Computed values

When Ag₄V₃Si₆ [I4/mmm] is calculated with GGA-PBE, the theoretical lowest unoccupied minus highest occupied band energy on the Brillouin-zone sampling grid (can exceed the band gap, 0 if smaller than 0.1 eV) is 0.00 eV. We ran r²SCAN on La3Mn2O7 [Cmcm] and found that its theoretical lowest unoccupied minus highest occupied band energy on the Brillouin-zone sampling grid (can exceed the band gap, 0 if smaller than 0.1 eV) is 0.00 eV.